Calculations on Zr3Mg (Pmmm, orthorhombic) with HISS yield a minimum optical phonon frequency ω_min at the Γ point (imaginary modes negative) of 109.2 cm⁻¹.
With DFT (PBEsol), we obtain for AgBS2 (C2/m, monoclinic) a minimum optical phonon frequency ω_min at the Γ point (imaginary modes negative) of 72.68 cm⁻¹.
Calculations on Mg2Hg5Te7 (R3m, rhombohedral) with r2SCAN meta-GGA yield a minimum optical phonon frequency ω_min at the Γ point (imaginary modes negative) of 13.36 cm⁻¹, a lattice thermal conductivity at 300 K, averaged over x, y and z of 1.067 W/mK, a κph(300 K) perpendicular to the c axis of 1.208 W/mK, a lattice contribution to the c-axis thermal conductivity at 300 K of 0.783 W/mK and a κl,avg (300 K, no isotope scattering) of 1.076 W/mK.
With DFT (PBEsol), we obtain for ZrRuAuZn (Pmmm, orthorhombic) a minimum optical phonon frequency ω_min at the Γ point (imaginary modes negative) of 106.8 cm⁻¹, an e-ph coupling constant of 0.377 and a conduction-electron mean free path at 300 K of 6.918 nm.
With DFT (PBEsol), we obtain for TaRuP (F-43m, cubic) a minimum optical phonon frequency ω_min at the Γ point (imaginary modes negative) of 220.5 cm⁻¹, an ε∞ (isotropic average) of 19.02, a long-wavelength refractive index n∞ averaged over polarisation directions of 4.361 and an optical anisotropy Δn (ne − no) of 0.000.
With DFT (PBEsol), we obtain for Mg4RhAg (P4/mmm, tetragonal) (at p = 3 GPa) a minimum optical phonon frequency ω_min at the Γ point (imaginary modes negative) of 72.68 cm⁻¹.
With HSE06 hybrid DFT, we obtain for δ′-NbN (P63/mmc) (-1.5% uniaxial strain along [1-100]) a minimum optical phonon frequency ω_min at the Γ point (imaginary modes negative) of 176.5 cm⁻¹.
With r2SCAN meta-GGA, we obtain for Pb3SnS4 (C2/m) a minimum optical phonon frequency ω_min at the Γ point (imaginary modes negative) of -48.43 cm⁻¹.
Calculations on SiS (Cmc2_1, orthorhombic) ((010) in-plane biaxial strain of +3%) with rVV10 yield a minimum optical phonon frequency ω_min at the Γ point (imaginary modes negative) of 29.50 cm⁻¹.
With HSE06 hybrid DFT, we obtain for TaW3Mo4 (Pmmm, orthorhombic) ((100) in-plane biaxial strain of +0.75%) a minimum optical phonon frequency ω_min at the Γ point (imaginary modes negative) of 102.6 cm⁻¹.
With r2SCAN meta-GGA, we obtain for Zr4Si2CN (P-3m1) a minimum optical phonon frequency ω_min at the Γ point (imaginary modes negative) of 85.88 cm⁻¹.
With PBEsol+D3(BJ), we obtain for Te (P3_121, trigonal) (-0.5% [0001] uniaxial strain) (remark: doubtful: it relaxed to a cell whose proportions differ from the given one's by over 8%) a minimum optical phonon frequency ω_min at the Γ point (imaginary modes negative) of 76.11 cm⁻¹.